DFT results

Task: estimate the PBEsol result for rhombohedral C1 Ge3 (R-3m).
Answer: formation energy 0.56 eV per atom